DFT results

formula & space group & system & functional & remark & result \\
\hline
Cd3HgZn2S6 & P3m1 & In substituting for Cd (site 1 of 3), 1 in 12 & PBEsol & - & calculated maximum bandgap in the neighbourhood of the Fermi energy 0.470 eV; calculated energy gap between occupied and unoccupied states 0.000 eV \\
Sr$_{3}$CaAu$_{2}$P$_{2}$ & Cm & - & HSE06 & - & bulk modulus 31 GPa \\
YWC$_{2}$(110) slab & Pnma & 5.8 Å film & mTASK & - & calculated band-gap energy 0.0 eV \\
MgTiAu$_{4}$ & - & (010) thin film, about 9 Å thick ({001} on the underlying tetragonal axes), with Cu for the outermost Au & r²SCAN & doubtful & WF 4.5 eV \\
Mg$_{5}$PdAg$_{4}$ & - & (101) thin film, about 13 Å thick ({510} on the underlying cubic axes), with Li for the outermost Ag & HSE06 & - & WF 3.3 eV \\
HfNb$_{5}$C$_{4}$(100) slab & C2/m & 13.2 Å film & HSEsol & - & calculated band-gap energy 0.0 eV \\
SrZn2F6 & P-31m & - & HSE06 & doubtful & hole effective mass (harmonic mean over directions) 4.576 m_e \\
AgAuAl2O4 & P-6m2 & (11-20) surface, 5.8 Å film & mBEEF & - & ionisation energy 4.7 eV \\
ZrBi(001) slab & P4/nmm & 6.3 Å film & PBEsol & - & density of states N(E) averaged over approximately E$_{F}$ ± 0.2 eV 0.746 states/eV per atom \\
NaAgC$_{2}$(110) slab & P4/mmm & 10.5 Å film & r²SCAN & - & CBM depth below vacuum 3.6 eV \\
VW$_{3}$N$_{4}$ & Pmm2 & C$_\text{i}^{0}$ defect, 32-atom cell, from the pure elements & PET-OMat-S (machine-learned potential) & - & E$_{f}$ 3.8 eV \\
ScZr9In2 & P4/mmm & Pb substituting for In, 1 in 4 & MS-B86bl & - & density of states N(E) averaged over approximately E$_{F}$ ± 0.4 eV 1.137 states/eV per atom \\
CuHg$_{2}$GaSe$_{4}$ & I$\bar{4}$2m & Sb$_\text{Hg}$ defect, 1 in 8 & r²SCAN+SOC & doubtful: it includes the strain energy of another functional's geometry & substitution energy 1.9 eV \\
monoclinic BaIrO$_{3}$ & C2/m & N$_\text{O}$ defect (site 1 of 6), 1 in 18 & PBEsol & - & density of states N(E) averaged over approximately E$_{F}$ ± 0.4 eV 0.463 states/eV per atom; spin polarization ratio near the Fermi energy -2.98 %; total magnetization of the cell 0.649 μ_B; maximum local spin moment 0.157 μ_B \\
V2PdAuS4 & P-3m1 & Ta substituting for V, 1 in 8 & LDA & - & density of states N(E) averaged over approximately E$_{F}$ ± 0.4 eV 0.394 states/eV per atom \\
Li$_{2}$TiF$_{6}$ & P$\bar{3}$1m & O$_\text{F}$ defect, 5.56% O & HSE06 & doubtful & calculated maximum bandgap in the neighbourhood of the Fermi energy 3.569 eV \\